Relaxed structures from a DFT study of an adlayer of ZrCp on Al-terminated D023-ZrAl3(110)

They can include metastable forms and reference structures, such as a clean host or a free molecule. Learned potentials proposed many of the starting structures, and made any amorphous part.

A slab (Al110C5H5Zr31), relaxed in rev-vdW-DF2 with the first 80 atoms held:
151
Lattice="16.5987 0 0 -7.5872 14.7631 0 0 0 27.5" pbc="T T F"
Al 8.299 0 6
Al 15.389 0.738 6
Al 5.881 1.476 6
Al 12.971 2.215 6
Al 3.462 2.953 6
Al 10.552 3.691 6
Al 1.044 4.429 6
Al 8.134 5.167 6
Al -1.375 5.905 6
Al 5.715 6.643 6
Al -3.794 7.382 6
Al 3.296 8.12 6
Al 10.386 8.858 6
Al 0.878 9.596 6
Al 7.968 10.334 6
Al -1.541 11.072 6
Al 5.549 11.81 6
Al -3.959 12.549 6
Al 3.131 13.287 6
Al -6.378 14.025 6
Al 3.546 0.37 7.417
Zr 10.692 1.2 7.417
Zr 1.07 1.753 7.417
Al 8.216 2.583 7.417
Al -1.292 3.323 7.417
Zr 5.854 4.153 7.417
Zr 12.831 4.705 7.417
Al 3.379 5.535 7.417
Al 10.47 6.275 7.417
Zr 1.017 7.105 7.417
Zr 7.994 7.658 7.417
Al -1.458 8.488 7.417
Al 5.633 9.228 7.417
Zr -3.82 10.058 7.417
Zr 3.157 10.611 7.417
Al 10.303 11.441 7.417
Al 0.796 12.181 7.417
Zr 7.942 13.011 7.417
Zr -1.68 13.563 7.417
Al 5.466 14.393 7.417
Al 8.299 0 8.834
Al 15.389 0.738 8.834
Al 5.881 1.476 8.834
Al 12.971 2.215 8.834
Al 3.462 2.953 8.834
Al 10.552 3.691 8.834
Al 1.044 4.429 8.834
Al 8.134 5.167 8.834
Al -1.375 5.905 8.834
Al 5.715 6.643 8.834
Al -3.794 7.382 8.834
Al 3.296 8.12 8.834
Al 10.386 8.858 8.834
Al 0.878 9.596 8.834
Al 7.968 10.334 8.834
Al -1.541 11.072 8.834
Al 5.549 11.81 8.834
Al -3.959 12.549 8.834
Al 3.131 13.287 8.834
Al -6.378 14.025 8.834
Zr 3.488 0.276 10.25
Al 10.634 1.106 10.25
Al 1.127 1.846 10.25
Zr 8.273 2.676 10.25
Zr -1.349 3.229 10.25
Al 5.797 4.059 10.25
Al 12.889 4.799 10.25
Zr 3.436 5.629 10.25
Zr 10.413 6.182 10.25
Al 0.96 7.012 10.25
Al 8.051 7.752 10.25
Zr -1.401 8.582 10.25
Zr 5.576 9.134 10.25
Al -3.877 9.964 10.25
Al 3.214 10.704 10.25
Zr 10.36 11.534 10.25
Zr 0.738 12.087 10.25
Al 7.885 12.917 10.25
Al -1.623 13.657 10.25
Zr 5.523 14.487 10.25
Al 5.881 1.475 11.58
Al 3.464 2.953 11.583
Al 1.04 4.425 11.586
Al -1.377 5.901 11.586
Al -3.794 7.383 11.583
Al 10.385 8.858 11.58
Al 7.961 10.336 11.573
Al 5.551 11.795 11.639
Al 3.116 13.281 11.638
Al 0.717 14.758 11.573
Al 15.379 0.747 11.725
Al 12.982 2.21 11.724
Al 10.538 3.692 11.72
Al 8.152 5.158 11.721
Al 5.7 6.653 11.717
Al 3.312 8.11 11.724
Al 0.862 9.605 11.724
Al -1.525 11.063 11.717
Al -3.976 12.561 11.721
Al -6.37 14.013 11.72
Zr 8.002 7.671 13.046
Zr -1.672 13.576 13.046
Al 5.462 14.388 13.017
Zr 10.691 1.183 13.08
Zr 1.064 1.749 13.066
Zr 5.847 4.145 13.05
Zr 12.831 4.699 13.065
Zr 1.008 7.09 13.054
Zr -3.824 10.048 13.05
Zr 3.155 10.608 13.054
Zr 7.925 13.003 13.081
Al 3.506 0.299 13.388
Al 8.274 2.676 13.428
Al -1.355 3.218 13.407
Al 3.422 5.606 13.409
Al 10.425 6.208 13.388
Al -1.415 8.559 13.409
Al 5.596 9.177 13.41
Al 10.359 11.535 13.428
Al 0.767 12.124 13.411
Al 8.286 0.013 14.215
Al 5.88 1.481 14.229
Al 3.458 2.948 14.23
Al 1.036 4.422 14.237
Al -1.378 5.896 14.237
Al 12.803 7.376 14.23
Al 10.391 8.86 14.229
Al 7.986 10.329 14.215
Al 5.559 11.81 14.359
Al 3.127 13.296 14.355
Al 10.553 3.733 14.561
Al 8.14 5.175 14.553
Al 5.704 6.653 14.55
Al 3.316 8.109 14.551
Al 0.859 9.609 14.551
Al -1.527 11.067 14.55
Al -3.955 12.558 14.553
Al -6.341 14.045 14.561
Al 15.394 0.717 14.671
Al 12.95 2.209 14.666
Zr 5.429 14.343 15.797
H 10.806 0.413 17.941
H 6.483 12.277 17.948
H 3.798 12.545 17.88
C 4.52 13.357 17.926
C 13.025 0.703 18.027
C 5.936 13.217 17.953
C 6.508 14.521 18.016
C 4.216 14.742 17.969
H 13.125 1.782 18.104
H 7.566 14.754 18.099

A slab (Al110C5H5Zr31), relaxed in rev-vdW-DF2 with the first 80 atoms held:
151
Lattice="16.5987 0 0 -7.5872 14.7631 0 0 0 27.5" pbc="T T F"
Al 8.299 0 6
Al 15.389 0.738 6
Al 5.881 1.476 6
Al 12.971 2.215 6
Al 3.462 2.953 6
Al 10.552 3.691 6
Al 1.044 4.429 6
Al 8.134 5.167 6
Al -1.375 5.905 6
Al 5.715 6.643 6
Al -3.794 7.382 6
Al 3.296 8.12 6
Al 10.386 8.858 6
Al 0.878 9.596 6
Al 7.968 10.334 6
Al -1.541 11.072 6
Al 5.549 11.81 6
Al -3.959 12.549 6
Al 3.131 13.287 6
Al -6.378 14.025 6
Al 3.546 0.37 7.417
Zr 10.692 1.2 7.417
Zr 1.07 1.753 7.417
Al 8.216 2.583 7.417
Al -1.292 3.323 7.417
Zr 5.854 4.153 7.417
Zr 12.831 4.705 7.417
Al 3.379 5.535 7.417
Al 10.47 6.275 7.417
Zr 1.017 7.105 7.417
Zr 7.994 7.658 7.417
Al -1.458 8.488 7.417
Al 5.633 9.228 7.417
Zr -3.82 10.058 7.417
Zr 3.157 10.611 7.417
Al 10.303 11.441 7.417
Al 0.796 12.181 7.417
Zr 7.942 13.011 7.417
Zr -1.68 13.563 7.417
Al 5.466 14.393 7.417
Al 8.299 0 8.834
Al 15.389 0.738 8.834
Al 5.881 1.476 8.834
Al 12.971 2.215 8.834
Al 3.462 2.953 8.834
Al 10.552 3.691 8.834
Al 1.044 4.429 8.834
Al 8.134 5.167 8.834
Al -1.375 5.905 8.834
Al 5.715 6.643 8.834
Al -3.794 7.382 8.834
Al 3.296 8.12 8.834
Al 10.386 8.858 8.834
Al 0.878 9.596 8.834
Al 7.968 10.334 8.834
Al -1.541 11.072 8.834
Al 5.549 11.81 8.834
Al -3.959 12.549 8.834
Al 3.131 13.287 8.834
Al -6.378 14.025 8.834
Zr 3.488 0.276 10.25
Al 10.634 1.106 10.25
Al 1.127 1.846 10.25
Zr 8.273 2.676 10.25
Zr -1.349 3.229 10.25
Al 5.797 4.059 10.25
Al 12.889 4.799 10.25
Zr 3.436 5.629 10.25
Zr 10.413 6.182 10.25
Al 0.96 7.012 10.25
Al 8.051 7.752 10.25
Zr -1.401 8.582 10.25
Zr 5.576 9.134 10.25
Al -3.877 9.964 10.25
Al 3.214 10.704 10.25
Zr 10.36 11.534 10.25
Zr 0.738 12.087 10.25
Al 7.885 12.917 10.25
Al -1.623 13.657 10.25
Zr 5.523 14.487 10.25
Al 8.294 0.005 11.573
Al 5.895 1.482 11.639
Al 3.46 2.968 11.638
Al 1.051 4.427 11.573
Al -1.374 5.906 11.58
Al -3.793 7.38 11.583
Al 10.388 8.862 11.586
Al 7.971 10.338 11.586
Al 5.548 11.81 11.583
Al 3.13 13.288 11.58
Al 15.381 0.75 11.72
Al 12.988 2.203 11.721
Al 10.537 3.7 11.717
Al 8.149 5.158 11.724
Al 5.7 6.653 11.724
Al 3.311 8.11 11.717
Al 0.859 9.606 11.721
Al -1.526 11.071 11.72
Al -3.971 12.554 11.725
Al -6.368 14.017 11.725
Al 3.549 0.376 13.017
Zr 10.684 1.187 13.046
Zr 1.009 7.092 13.046
Zr 1.086 1.761 13.081
Zr 5.856 4.155 13.054
Zr 12.835 4.715 13.05
Zr 8.003 7.673 13.055
Zr -3.82 10.065 13.066
Zr 3.164 10.618 13.05
Zr 7.948 13.014 13.066
Zr -1.681 13.581 13.081
Al 8.244 2.639 13.411
Al -1.348 3.228 13.428
Al 3.416 5.586 13.411
Al 10.427 6.204 13.409
Al -1.413 8.555 13.388
Al 5.589 9.157 13.409
Al 10.367 11.544 13.406
Al 0.737 12.087 13.427
Al 5.505 14.464 13.388
Al 1.026 4.435 14.215
Al -1.38 5.903 14.229
Al -3.792 7.388 14.23
Al 10.389 8.867 14.237
Al 7.975 10.341 14.237
Al 5.554 11.815 14.23
Al 3.131 13.282 14.229
Al 0.725 14.749 14.214
Al 5.885 1.467 14.359
Al 3.453 2.952 14.357
Al 15.352 0.718 14.561
Al 12.967 2.205 14.553
Al 10.538 3.696 14.55
Al 8.152 5.154 14.551
Al 5.695 6.654 14.551
Al 3.308 8.11 14.55
Al 0.871 9.588 14.553
Al -1.541 11.03 14.561
Al -3.938 12.554 14.669
Al -6.383 14.046 14.667
Zr 3.575 0.424 15.797
H 5.908 0.401 17.934
C 4.823 0.466 17.946
C 4.059 1.665 17.931
H 4.458 2.676 17.889
C 2.686 1.311 17.98
H 1.849 2.006 17.962
C -3.67 14.129 18.007
C -4.996 14.658 18.029
H -3.398 13.08 18.082
H -5.913 14.08 18.11

A slab (Al110C5H5Zr31), relaxed in rev-vdW-DF2 with the first 80 atoms held:
151
Lattice="16.5987 0 0 -7.5872 14.7631 0 0 0 27.5" pbc="T T F"
Al 8.299 0 6
Al 15.389 0.738 6
Al 5.881 1.476 6
Al 12.971 2.215 6
Al 3.462 2.953 6
Al 10.552 3.691 6
Al 1.044 4.429 6
Al 8.134 5.167 6
Al -1.375 5.905 6
Al 5.715 6.643 6
Al -3.794 7.382 6
Al 3.296 8.12 6
Al 10.386 8.858 6
Al 0.878 9.596 6
Al 7.968 10.334 6
Al -1.541 11.072 6
Al 5.549 11.81 6
Al -3.959 12.549 6
Al 3.131 13.287 6
Al -6.378 14.025 6
Al 3.546 0.37 7.417
Zr 10.692 1.2 7.417
Zr 1.07 1.753 7.417
Al 8.216 2.583 7.417
Al -1.292 3.323 7.417
Zr 5.854 4.153 7.417
Zr 12.831 4.705 7.417
Al 3.379 5.535 7.417
Al 10.47 6.275 7.417
Zr 1.017 7.105 7.417
Zr 7.994 7.658 7.417
Al -1.458 8.488 7.417
Al 5.633 9.228 7.417
Zr -3.82 10.058 7.417
Zr 3.157 10.611 7.417
Al 10.303 11.441 7.417
Al 0.796 12.181 7.417
Zr 7.942 13.011 7.417
Zr -1.68 13.563 7.417
Al 5.466 14.393 7.417
Al 8.299 0 8.834
Al 15.389 0.738 8.834
Al 5.881 1.476 8.834
Al 12.971 2.215 8.834
Al 3.462 2.953 8.834
Al 10.552 3.691 8.834
Al 1.044 4.429 8.834
Al 8.134 5.167 8.834
Al -1.375 5.905 8.834
Al 5.715 6.643 8.834
Al -3.794 7.382 8.834
Al 3.296 8.12 8.834
Al 10.386 8.858 8.834
Al 0.878 9.596 8.834
Al 7.968 10.334 8.834
Al -1.541 11.072 8.834
Al 5.549 11.81 8.834
Al -3.959 12.549 8.834
Al 3.131 13.287 8.834
Al -6.378 14.025 8.834
Zr 3.488 0.276 10.25
Al 10.634 1.106 10.25
Al 1.127 1.846 10.25
Zr 8.273 2.676 10.25
Zr -1.349 3.229 10.25
Al 5.797 4.059 10.25
Al 12.889 4.799 10.25
Zr 3.436 5.629 10.25
Zr 10.413 6.182 10.25
Al 0.96 7.012 10.25
Al 8.051 7.752 10.25
Zr -1.401 8.582 10.25
Zr 5.576 9.134 10.25
Al -3.877 9.964 10.25
Al 3.214 10.704 10.25
Zr 10.36 11.534 10.25
Zr 0.738 12.087 10.25
Al 7.885 12.917 10.25
Al -1.623 13.657 10.25
Zr 5.523 14.487 10.25
Al 8.294 0.005 11.573
Al 5.895 1.482 11.638
Al 3.461 2.968 11.639
Al 1.051 4.427 11.573
Al -1.374 5.905 11.58
Al -3.793 7.38 11.583
Al 10.388 8.862 11.586
Al 7.971 10.338 11.586
Al 5.548 11.81 11.583
Al 3.13 13.288 11.58
Al 15.382 0.75 11.72
Al 12.988 2.203 11.721
Al 10.537 3.7 11.717
Al 8.149 5.158 11.724
Al 5.7 6.653 11.724
Al 3.311 8.11 11.717
Al 0.859 9.605 11.721
Al -1.526 11.071 11.72
Al -3.971 12.553 11.724
Al -6.368 14.016 11.726
Al 3.55 0.375 13.017
Zr 10.684 1.187 13.046
Zr 1.009 7.092 13.046
Zr 1.086 1.76 13.081
Zr 5.856 4.155 13.054
Zr 12.835 4.715 13.05
Zr 8.003 7.673 13.055
Zr -3.82 10.065 13.066
Zr 3.164 10.618 13.05
Zr 7.948 13.014 13.066
Zr -1.68 13.581 13.08
Al 8.245 2.639 13.411
Al -1.348 3.228 13.428
Al 3.416 5.586 13.41
Al 10.427 6.204 13.409
Al -1.413 8.556 13.388
Al 5.589 9.157 13.409
Al 10.367 11.545 13.407
Al 0.737 12.087 13.427
Al 5.505 14.464 13.388
Al 1.026 4.434 14.215
Al -1.38 5.903 14.229
Al -3.792 7.388 14.23
Al 10.389 8.868 14.237
Al 7.975 10.341 14.237
Al 5.554 11.815 14.23
Al 3.131 13.282 14.229
Al 0.726 14.75 14.215
Al 5.885 1.467 14.355
Al 3.453 2.953 14.359
Al 15.352 0.718 14.561
Al 12.967 2.205 14.553
Al 10.539 3.696 14.55
Al 8.152 5.155 14.551
Al 5.695 6.654 14.551
Al 3.308 8.11 14.55
Al 0.871 9.588 14.553
Al -1.541 11.03 14.561
Al -3.938 12.554 14.666
Al -6.382 14.046 14.671
Zr 3.582 0.42 15.797
C 4.431 1.454 17.932
H 5.1 2.31 17.887
H -1.743 14.484 17.93
C 4.822 0.09 17.961
C 2.52 0.167 18.018
C 3.01 1.505 17.965
H 2.405 2.408 17.963
C -3.939 14.053 18.016
H -3.971 12.97 18.09
H -6.108 14.632 18.104

A slab (Al110C10H10Zr32), relaxed in rev-vdW-DF2 with the first 80 atoms held:
162
Lattice="16.5987 0 0 -7.5872 14.7631 0 0 0 27.5" pbc="T T F"
Al 8.299 0 6
Al 15.389 0.738 6
Al 5.881 1.476 6
Al 12.971 2.215 6
Al 3.462 2.953 6
Al 10.552 3.691 6
Al 1.044 4.429 6
Al 8.134 5.167 6
Al -1.375 5.905 6
Al 5.715 6.643 6
Al -3.794 7.382 6
Al 3.296 8.12 6
Al 10.386 8.858 6
Al 0.878 9.596 6
Al 7.968 10.334 6
Al -1.541 11.072 6
Al 5.549 11.81 6
Al -3.959 12.549 6
Al 3.131 13.287 6
Al -6.378 14.025 6
Al 3.546 0.37 7.417
Zr 10.692 1.2 7.417
Zr 1.07 1.753 7.417
Al 8.216 2.583 7.417
Al -1.292 3.323 7.417
Zr 5.854 4.153 7.417
Zr 12.831 4.705 7.417
Al 3.379 5.535 7.417
Al 10.47 6.275 7.417
Zr 1.017 7.105 7.417
Zr 7.994 7.658 7.417
Al -1.458 8.488 7.417
Al 5.633 9.228 7.417
Zr -3.82 10.058 7.417
Zr 3.157 10.611 7.417
Al 10.303 11.441 7.417
Al 0.796 12.181 7.417
Zr 7.942 13.011 7.417
Zr -1.68 13.563 7.417
Al 5.466 14.393 7.417
Al 8.299 0 8.834
Al 15.389 0.738 8.834
Al 5.881 1.476 8.834
Al 12.971 2.215 8.834
Al 3.462 2.953 8.834
Al 10.552 3.691 8.834
Al 1.044 4.429 8.834
Al 8.134 5.167 8.834
Al -1.375 5.905 8.834
Al 5.715 6.643 8.834
Al -3.794 7.382 8.834
Al 3.296 8.12 8.834
Al 10.386 8.858 8.834
Al 0.878 9.596 8.834
Al 7.968 10.334 8.834
Al -1.541 11.072 8.834
Al 5.549 11.81 8.834
Al -3.959 12.549 8.834
Al 3.131 13.287 8.834
Al -6.378 14.025 8.834
Zr 3.488 0.276 10.25
Al 10.634 1.106 10.25
Al 1.127 1.846 10.25
Zr 8.273 2.676 10.25
Zr -1.349 3.229 10.25
Al 5.797 4.059 10.25
Al 12.889 4.799 10.25
Zr 3.436 5.629 10.25
Zr 10.413 6.182 10.25
Al 0.96 7.012 10.25
Al 8.051 7.752 10.25
Zr -1.401 8.582 10.25
Zr 5.576 9.134 10.25
Al -3.877 9.964 10.25
Al 3.214 10.704 10.25
Zr 10.36 11.534 10.25
Zr 0.738 12.087 10.25
Al 7.885 12.917 10.25
Al -1.623 13.657 10.25
Zr 5.523 14.487 10.25
Al 5.868 1.47 11.636
Al 3.469 2.947 11.573
Al 1.042 4.423 11.584
Al -1.376 5.9 11.587
Al 12.801 7.378 11.587
Al 10.383 8.854 11.584
Al 7.96 10.338 11.573
Al 5.55 11.796 11.634
Al 3.114 13.284 11.639
Al 0.718 14.747 11.638
Al 15.38 0.749 11.722
Al 12.977 2.208 11.725
Al 10.544 3.692 11.724
Al 8.148 5.163 11.724
Al 5.702 6.643 11.719
Al 3.314 8.109 11.724
Al 0.863 9.605 11.721
Al -1.526 11.063 11.721
Al -3.976 12.56 11.724
Al -6.371 14.013 11.719
Al 8.225 2.58 13.021
Zr 3.157 10.608 13.047
Zr -1.681 13.561 13.048
Al 5.463 14.401 13.021
Zr 10.684 1.183 13.105
Zr 1.065 1.752 13.06
Zr 5.858 4.134 13.082
Zr 12.819 4.684 13.078
Zr 1.008 7.092 13.054
Zr 7.997 7.653 13.06
Zr -3.827 10.043 13.054
Zr 7.925 13.004 13.08
Al 3.525 0.32 13.389
Al -1.349 3.227 13.385
Al 3.434 5.619 13.427
Al 10.411 6.181 13.385
Al -1.419 8.552 13.41
Al 5.598 9.185 13.389
Al 10.354 11.528 13.426
Al 0.78 12.153 13.415
Al 3.444 2.96 14.214
Al 1.035 4.426 14.236
Al -1.383 5.892 14.237
Al 12.797 7.368 14.237
Al 10.388 8.849 14.236
Al 7.983 10.321 14.214
Al 5.562 11.811 14.35
Al 8.283 0.012 14.356
Al 5.877 1.487 14.356
Al 3.15 13.274 14.359
Al 3.314 8.121 14.548
Al 0.859 9.612 14.547
Al -1.517 11.063 14.547
Al -3.965 12.564 14.548
Al 5.718 6.687 14.557
Al -6.339 14.047 14.557
Al 15.403 0.718 14.658
Al 12.982 2.228 14.678
Al 10.561 3.705 14.673
Al 8.111 5.172 14.661
Zr 8.181 2.547 15.799
Zr 5.451 14.332 15.799
H 5.518 11.821 17.753
C 5.52 12.904 17.836
H 6.604 0.71 17.892
C 7.288 1.554 17.935
H 5.908 3.314 17.904
H 7.704 13.404 17.863
C 4.367 13.739 17.941
C 6.671 13.737 17.921
H 9.292 0.56 17.991
C 8.707 1.477 17.982
C 9.221 2.806 18.029
C 6.923 2.925 17.95
C 8.11 3.703 18.01
H 3.335 13.398 17.954
C 12.404 0.321 18.09
C 13.825 0.315 18.082
H 10.266 3.093 18.118
H 8.162 4.787 18.072
H 11.774 1.2 18.206
H 14.467 1.187 18.18

A slab (Al110C10H10Zr32), relaxed in rev-vdW-DF2 with the first 80 atoms held:
162
Lattice="16.5987 0 0 -7.5872 14.7631 0 0 0 27.5" pbc="T T F"
Al 8.299 0 6
Al 15.389 0.738 6
Al 5.881 1.476 6
Al 12.971 2.215 6
Al 3.462 2.953 6
Al 10.552 3.691 6
Al 1.044 4.429 6
Al 8.134 5.167 6
Al -1.375 5.905 6
Al 5.715 6.643 6
Al -3.794 7.382 6
Al 3.296 8.12 6
Al 10.386 8.858 6
Al 0.878 9.596 6
Al 7.968 10.334 6
Al -1.541 11.072 6
Al 5.549 11.81 6
Al -3.959 12.549 6
Al 3.131 13.287 6
Al -6.378 14.025 6
Al 3.546 0.37 7.417
Zr 10.692 1.2 7.417
Zr 1.07 1.753 7.417
Al 8.216 2.583 7.417
Al -1.292 3.323 7.417
Zr 5.854 4.153 7.417
Zr 12.831 4.705 7.417
Al 3.379 5.535 7.417
Al 10.47 6.275 7.417
Zr 1.017 7.105 7.417
Zr 7.994 7.658 7.417
Al -1.458 8.488 7.417
Al 5.633 9.228 7.417
Zr -3.82 10.058 7.417
Zr 3.157 10.611 7.417
Al 10.303 11.441 7.417
Al 0.796 12.181 7.417
Zr 7.942 13.011 7.417
Zr -1.68 13.563 7.417
Al 5.466 14.393 7.417
Al 8.299 0 8.834
Al 15.389 0.738 8.834
Al 5.881 1.476 8.834
Al 12.971 2.215 8.834
Al 3.462 2.953 8.834
Al 10.552 3.691 8.834
Al 1.044 4.429 8.834
Al 8.134 5.167 8.834
Al -1.375 5.905 8.834
Al 5.715 6.643 8.834
Al -3.794 7.382 8.834
Al 3.296 8.12 8.834
Al 10.386 8.858 8.834
Al 0.878 9.596 8.834
Al 7.968 10.334 8.834
Al -1.541 11.072 8.834
Al 5.549 11.81 8.834
Al -3.959 12.549 8.834
Al 3.131 13.287 8.834
Al -6.378 14.025 8.834
Zr 3.488 0.276 10.25
Al 10.634 1.106 10.25
Al 1.127 1.846 10.25
Zr 8.273 2.676 10.25
Zr -1.349 3.229 10.25
Al 5.797 4.059 10.25
Al 12.889 4.799 10.25
Zr 3.436 5.629 10.25
Zr 10.413 6.182 10.25
Al 0.96 7.012 10.25
Al 8.051 7.752 10.25
Zr -1.401 8.582 10.25
Zr 5.576 9.134 10.25
Al -3.877 9.964 10.25
Al 3.214 10.704 10.25
Zr 10.36 11.534 10.25
Zr 0.738 12.087 10.25
Al 7.885 12.917 10.25
Al -1.623 13.657 10.25
Zr 5.523 14.487 10.25
Al 5.878 1.471 11.584
Al 3.461 2.947 11.587
Al 1.039 4.426 11.587
Al -1.38 5.902 11.584
Al 12.796 7.386 11.573
Al 10.386 8.844 11.637
Al 7.95 10.332 11.635
Al 5.553 11.795 11.641
Al 3.117 13.281 11.633
Al 0.718 14.758 11.572
Al 15.379 0.741 11.726
Al 12.983 2.211 11.721
Al 10.538 3.692 11.718
Al 8.151 5.157 11.724
Al 5.7 6.652 11.72
Al 3.31 8.111 11.721
Al 0.86 9.607 11.724
Al -1.536 11.061 11.72
Al -3.97 12.56 11.725
Al -6.375 14.019 11.723
Zr 7.992 7.657 13.047
Zr 3.155 10.609 13.047
Al 10.296 11.45 13.02
Al 5.472 14.393 13.022
Zr 10.692 1.183 13.077
Zr 1.057 1.731 13.079
Zr 5.844 4.14 13.054
Zr 12.833 4.7 13.06
Zr 1.009 7.091 13.054
Zr -3.841 10.053 13.086
Zr 7.927 12.997 13.104
Zr -1.685 13.563 13.06
Al 3.489 0.273 13.386
Al 8.27 2.667 13.425
Al -1.35 3.227 13.385
Al 3.417 5.599 13.41
Al 10.434 6.232 13.387
Al -1.41 8.576 13.427
Al 5.614 9.201 13.415
Al 0.773 12.13 13.39
Al 8.28 0.007 14.213
Al 5.872 1.474 14.236
Al 3.454 2.938 14.237
Al 1.035 4.415 14.238
Al -1.374 5.896 14.236
Al -3.779 7.368 14.215
Al 7.987 10.327 14.349
Al 3.128 13.301 14.347
Al 10.394 8.852 14.358
Al 5.528 11.821 14.363
Al 8.15 5.17 14.548
Al 5.695 6.66 14.547
Al 3.318 8.11 14.547
Al 0.871 9.611 14.548
Al 12.946 2.216 14.649
Al 10.553 3.734 14.556
Al -1.503 11.095 14.558
Al 15.398 0.755 14.684
Al -3.943 12.532 14.671
Al -6.37 14.033 14.667
Zr 10.277 11.382 15.796
Zr 5.417 14.365 15.803
H 10.555 0.445 17.675
C 11.566 0.072 17.823
H 7.935 10.614 17.777
C 8.972 10.932 17.848
C 12.737 0.868 17.939
H 10.084 8.981 17.869
C 10.107 10.067 17.9
H 3.686 12.616 17.856
C 4.356 13.47 17.91
H 12.774 1.954 17.956
C 9.441 12.273 17.968
H 8.827 13.17 17.968
H -4.307 10.521 18.11
C -5.333 10.878 18.053
C -5.743 12.236 18.1
C 5.767 13.414 18.077
C 6.264 14.751 18.097
H 6.357 12.508 18.191
H -5.089 13.097 18.212
H 14.881 0.293 18.262

A slab (Al110C10H10Zr32), relaxed in rev-vdW-DF2 with the first 80 atoms held:
162
Lattice="16.5987 0 0 -7.5872 14.7631 0 0 0 27.5" pbc="T T F"
Al 8.299 0 6
Al 15.389 0.738 6
Al 5.881 1.476 6
Al 12.971 2.215 6
Al 3.462 2.953 6
Al 10.552 3.691 6
Al 1.044 4.429 6
Al 8.134 5.167 6
Al -1.375 5.905 6
Al 5.715 6.643 6
Al -3.794 7.382 6
Al 3.296 8.12 6
Al 10.386 8.858 6
Al 0.878 9.596 6
Al 7.968 10.334 6
Al -1.541 11.072 6
Al 5.549 11.81 6
Al -3.959 12.549 6
Al 3.131 13.287 6
Al -6.378 14.025 6
Al 3.546 0.37 7.417
Zr 10.692 1.2 7.417
Zr 1.07 1.753 7.417
Al 8.216 2.583 7.417
Al -1.292 3.323 7.417
Zr 5.854 4.153 7.417
Zr 12.831 4.705 7.417
Al 3.379 5.535 7.417
Al 10.47 6.275 7.417
Zr 1.017 7.105 7.417
Zr 7.994 7.658 7.417
Al -1.458 8.488 7.417
Al 5.633 9.228 7.417
Zr -3.82 10.058 7.417
Zr 3.157 10.611 7.417
Al 10.303 11.441 7.417
Al 0.796 12.181 7.417
Zr 7.942 13.011 7.417
Zr -1.68 13.563 7.417
Al 5.466 14.393 7.417
Al 8.299 0 8.834
Al 15.389 0.738 8.834
Al 5.881 1.476 8.834
Al 12.971 2.215 8.834
Al 3.462 2.953 8.834
Al 10.552 3.691 8.834
Al 1.044 4.429 8.834
Al 8.134 5.167 8.834
Al -1.375 5.905 8.834
Al 5.715 6.643 8.834
Al -3.794 7.382 8.834
Al 3.296 8.12 8.834
Al 10.386 8.858 8.834
Al 0.878 9.596 8.834
Al 7.968 10.334 8.834
Al -1.541 11.072 8.834
Al 5.549 11.81 8.834
Al -3.959 12.549 8.834
Al 3.131 13.287 8.834
Al -6.378 14.025 8.834
Zr 3.488 0.276 10.25
Al 10.634 1.106 10.25
Al 1.127 1.846 10.25
Zr 8.273 2.676 10.25
Zr -1.349 3.229 10.25
Al 5.797 4.059 10.25
Al 12.889 4.799 10.25
Zr 3.436 5.629 10.25
Zr 10.413 6.182 10.25
Al 0.96 7.012 10.25
Al 8.051 7.752 10.25
Zr -1.401 8.582 10.25
Zr 5.576 9.134 10.25
Al -3.877 9.964 10.25
Al 3.214 10.704 10.25
Zr 10.36 11.534 10.25
Zr 0.738 12.087 10.25
Al 7.885 12.917 10.25
Al -1.623 13.657 10.25
Zr 5.523 14.487 10.25
Al 5.868 1.47 11.636
Al 3.469 2.947 11.573
Al 1.042 4.423 11.584
Al -1.376 5.9 11.587
Al 12.801 7.378 11.587
Al 10.383 8.854 11.584
Al 7.96 10.338 11.573
Al 5.55 11.796 11.634
Al 3.114 13.284 11.639
Al 0.717 14.747 11.639
Al 15.38 0.749 11.723
Al 12.976 2.208 11.725
Al 10.544 3.692 11.725
Al 8.147 5.163 11.723
Al 5.702 6.643 11.719
Al 3.314 8.109 11.724
Al 0.863 9.605 11.72
Al -1.526 11.063 11.721
Al -3.976 12.56 11.724
Al -6.372 14.013 11.719
Al 8.224 2.58 13.021
Zr 3.156 10.608 13.047
Zr -1.681 13.562 13.047
Al 5.462 14.401 13.021
Zr 10.682 1.184 13.105
Zr 1.065 1.752 13.061
Zr 5.857 4.134 13.081
Zr 12.818 4.684 13.078
Zr 1.008 7.092 13.054
Zr 7.996 7.653 13.06
Zr -3.827 10.043 13.054
Zr 7.924 13.004 13.081
Al 3.524 0.32 13.389
Al -1.349 3.226 13.385
Al 3.434 5.62 13.426
Al 10.411 6.181 13.386
Al -1.42 8.552 13.41
Al 5.598 9.184 13.389
Al 10.353 11.528 13.426
Al 0.779 12.153 13.414
Al 3.443 2.96 14.214
Al 1.035 4.426 14.236
Al -1.383 5.891 14.237
Al 12.797 7.368 14.237
Al 10.388 8.849 14.236
Al 7.983 10.321 14.214
Al 5.561 11.81 14.35
Al 8.281 0.012 14.357
Al 5.876 1.488 14.355
Al 3.149 13.274 14.357
Al 3.313 8.121 14.548
Al 0.859 9.612 14.547
Al -1.518 11.063 14.547
Al -3.965 12.565 14.548
Al 5.717 6.686 14.557
Al -6.34 14.047 14.557
Al 15.402 0.718 14.66
Al 12.98 2.227 14.678
Al 10.561 3.706 14.675
Al 8.11 5.171 14.659
Zr 8.178 2.548 15.8
Zr 5.449 14.33 15.798
H 5.314 11.829 17.77
C 5.4 12.91 17.849
H 6.726 0.618 17.902
C 7.337 1.516 17.943
C 6.859 2.852 17.918
H 5.816 3.154 17.851
H 7.614 13.238 17.881
H 3.259 13.568 17.944
C 6.609 13.651 17.934
C 4.314 13.832 17.935
C 8.755 1.559 18.019
C 9.158 2.926 18.045
C 7.977 3.728 17.983
H 7.939 4.813 18.029
C 13.869 0.261 18.077
C 12.452 0.379 18.074
H 9.414 0.695 18.052
H 10.175 3.296 18.148
H 14.577 1.08 18.174
H 11.892 1.304 18.183
